Computed values

PBE predicts that PbCaV2O6 in P4/mmm (remark: doubtful) has a largest spin moment on one atom of 0.356 μB.
LDA predicts that Sr₂NbRuO₆ in P4/mbm has a density of states within about 0.4 eV of the Fermi level of 0.325 states/eV per atom, a spin polarisation near the Fermi level of -19.64 %, a largest spin moment on one atom of 0.629 μB and an energy relative to the I4/m order of 33.14 meV/atom.